DFT results

formula; space group; theory; logarithmically averaged phonon energy ħω_log [meV]; defect-free London length λL [nm]; superconducting coherence length in the clean limit [nm]; λ⟨ω²⟩ [meV²]
Pt2ZrAl; P63/mmc; GGA-PBEsol; 16.9; 54; 1669; 166